Calculated properties

[r2SCAN meta-GGA] amorphous InGaZnO4 (cooled at 270 K/ps), O atom (bonded to 2 In and 1 Ga; to 2 In, 1 Ga and 1 Zn without the defect; 3.51 Å from the defect) at interstitial H (charge +1; as a hydroxyl; nearest metals Ga at 2.6 Å, Zn at 2.7 Å, In at 2.7 Å, In at 3.0 Å and In at 3.0 Å) (remark: not checked against measurements; a learned potential made the glass; includes a lasting rearrangement of the glass; without the cell's charged background, about 0.2 eV higher per unit of positive charge; with the core hole its sign may differ): initial-state O 1s binding-energy shift (relative to its element's mean in the defect-free film) = 0.62 eV, initial-state O 1s binding-energy shift (relative to the same atom without the defect) = -0.01 eV